Computed values

According to r²SCAN, FeB-type HfSi (Pnma, orthorhombic) has a ⟨q_Bader⟩(Hf) of 1.37 e and a ⟨q_Bader⟩(Si) of -1.37 e.
At the r²SCAN level, CaGa2TeO6 (C2/c) shows a Ga 4s PDOS per atom integrated over occupied states of 0.5, an occupied Ga 4s band center relative to the valence band maximum of -5.74 eV, a Ga 4p PDOS per atom integrated over occupied states of 0.8, an occupied Ga 4p band center relative to the valence band maximum of -3.54 eV, a Te 5s PDOS per atom integrated over occupied states of 1.4 and an occupied Te 5s band center relative to the valence band maximum of -8.31 eV.
According to r2SCAN+rVV10, orthorhombic CeBr2Cl (Cmcm, orthorhombic) has a density of states effective mass for electrons of 37 mₑ, a 300 K effective density of conduction-band states NC of 5.7e+21 per cm³, an energy offset of the next same-spin conduction band of 0.00 eV, a density of states effective mass of holes of 38 mₑ, an effective density of states for holes at room temperature of 6e+21 per cm³ and a VB1–VB2 splitting in the spin channel of the VBM of 0.00 eV.
According to HSE06, orthorhombic CoCaSi4O10 (Ccce, orthorhombic) has a theoretical energy gap of 4.63 eV.
At the r2SCAN shifted to the HSE06 gap level, rhombohedral thulium neptunium oxide TmNpO4 (R-3m, rhombohedral) shows an index of refraction at 589 nm for light polarized perpendicular to the c-axis of 2.32 and an index of refraction along c at a wavelength of 589 nm of 2.35.
At the r²SCAN level, orthorhombic intermetallic ZrTiBi (Cmcm, orthorhombic) shows a saturation magnetisation μ_0M_s of 0.17 T and a DOS spin polarization at EF of 1 %.
At the r²SCAN level, tetragonal intermetallic Er5Tl3 (I4/mcm, tetragonal) shows an orbital-resolved DOS at EF for Er 5d (eV⁻¹ per Er atom) of 0.53, an orbital-resolved DOS at EF for Tl 6s (eV⁻¹ per Tl atom) of 0.011 and an orbital-resolved DOS at EF for Tl 6p (eV⁻¹ per Tl atom) of 0.18.
According to r2SCAN+rVV10, rhombohedral gold tin telluride AuSn2Te (R3m, rhombohedral) has a position of the reflectivity dip of 400 nm and a R_min at the reflectivity dip of 63 %.